optB86b-vdW predicts that the (100) surface plane of SnNi2La2 in P4/mbm, tetragonal (11.2 Å thin film) (remark: doubtful: it includes the strain energy of another functional's geometry) has a surface energy γ of 1.31 J m⁻².

HSE03 predicts that the (101) surface plane of U3Si (triuranium silicide) in I4/mcm, tetragonal (9.7 Å thin film) (remark: doubtful: it includes the strain energy of another functional's geometry) has a surface energy γ of 1.80 J m⁻².

MACE-MPA-0 (machine-learned potential) gives the (100) surface of ZrIrSi in Pnma (9.8 Å film) a surface energy γ of 2.37 J m⁻².

MS-B86bl gives the (11-20) surface of Cu2Al in P-3m1 (8.2 Å film) (remark: doubtful: it includes the strain energy of another functional's geometry) a surface energy γ of 1.41 J m⁻².

DFT-r2SCAN predicts that the (0001) surface plane of In3Mg4 in P63/m, hexagonal (13.2 Å thin film) has a surface energy γ of 0.43 J m⁻².

optB86b-vdW gives the (11-20) surface of NaICl2 in P63/mmc (10.9 Å film) (remark: doubtful: it includes the strain energy of another functional's geometry) a surface energy γ of 0.20 J m⁻².

DFT-r2SCAN gives the (100) surface plane of Pb2SeTe in I41/amd, tetragonal (12.6 Å thin film) a surface energy γ of 0.14 J m⁻².

DFT-HSE06 gives the (101) surface of MgCu2Zn4 in I4/mmm (7.7 Å film) (remark: doubtful: it includes the strain energy of another functional's geometry) a surface energy γ of 1.13 J m⁻².

DFT-PBEsol gives the (11-20) surface plane of CoPdO2 delafossite (4.2 Å thin film) a surface energy γ of 1.71 J m⁻².

DFT-r2SCAN predicts that the (100) surface plane of In3Pd2Mg2 in C2/m, monoclinic (13.7 Å thin film) has a surface energy γ of 0.95 J m⁻².

mBEEF gives the (110) surface of V3Ru in Fm-3m (8.4 Å film) (remark: doubtful: it includes the strain energy of another functional's geometry) a surface energy γ of 2.93 J m⁻².

r2SCAN+SOC gives the (100) surface plane of PtCaGeSi2 in I4mm, tetragonal (6.4 Å thin film) a surface energy γ of 0.96 J m⁻².

DFT-PBEsol gives the (11-20) surface of Sc3O in P6322 (11.1 Å film) a surface energy γ of 1.60 J m⁻².

DFT-r2SCAN gives the (010) surface plane of V2NbC in Cmcm, orthorhombic (8.8 Å thin film) a surface energy γ of 3.04 J m⁻².

BEEF-vdW predicts that the (110) surface of MgAu2Bi in P4/mmm (7.3 Å film) (remark: doubtful: it includes the strain energy of another functional's geometry) has a surface energy γ of 0.53 J m⁻².

SevenNet-0 (machine-learned potential) predicts that the (100) surface of YPtAu2 in I4/mmm (8.1 Å film) has a surface energy γ of 1.00 J m⁻².

DFT-PBEsol predicts that the (110) surface of Rh3Pd in P4/mmm (5.7 Å film) has a surface energy γ of 2.53 J m⁻².

DFT (LDA) gives the (0001) surface plane of Au2Co3Ta2 in R-3m, rhombohedral (13.3 Å thin film) (remark: doubtful: it includes the strain energy of another functional's geometry) a surface energy γ of 1.67 J m⁻².

PET-OMAD-S (machine-learned potential) gives the (110) surface plane of MoNb2Ti in Fm-3m, cubic (11.3 Å thin film) a surface energy γ of 2.22 J m⁻².

MS-PBEl predicts that the (010) surface plane of NbZrSi in Pnma, orthorhombic (7.2 Å thin film) (remark: doubtful: it includes the strain energy of another functional's geometry) has a surface energy γ of 2.39 J m⁻².

r2SCAN+rVV10 predicts that the (100) surface plane of AlNi2Hf2Sb in I-42d, tetragonal (10.5 Å thin film) has a surface energy γ of 2.31 J m⁻².

DFT (LDA) predicts that the (010) surface of TiSi in Cmmm (8.3 Å film) (remark: doubtful: it includes the strain energy of another functional's geometry) has a surface energy γ of 1.51 J m⁻².

DFT-HSE06 gives the (10-10) surface of VMoP2 in P-3m1 (10.9 Å film) (remark: doubtful: it includes the strain energy of another functional's geometry) a surface energy γ of 1.89 J m⁻².

DFT-PBEsol gives the (010) surface plane of HgCdMg2Se4 in Cm, monoclinic (8.6 Å thin film) a surface energy γ of 0.37 J m⁻².